Calculated properties

| crystal | symmetry | case | method | remark | Hirshfeld moment of Ni (in the bulk) [μB] |
|---|---|---|---|---|---|
| Fe | Im-3m | Ni on Fe's site at the 1/2⟨111⟩ screw dislocation, Burgers vector 1/2⟨111⟩, line along ⟨111⟩, one defect per 7.4 Å of line | RPBE | functionals differ widely in iron | 0.93 |